| Compound | Space group | Theory | Remark | Energy of mixing from HfTeSe4 and HfTeS4 in the C2/m structure [meV/atom] |
|---|---|---|---|---|
| HfTeSe2S2 | P-1 | SCAN | doubtful: it includes the strain energy of another functional's geometry | 3.295 |